According to HSE06, an In dangling bond (backed by two P and one O) with added H near the interface of Al2O3 on In-terminated InP(001) (0.4 Å into the InP from interface 1, its upper cation-terminated (001) face against Al2O3) (remark: one site in one model; a lower structure may be missing; not checked against measurements) has a binding energy (positive if bound) relative to interstitial H 9.1 Å into the InP (Fermi level at the CBM of InP) of 1.88 eV.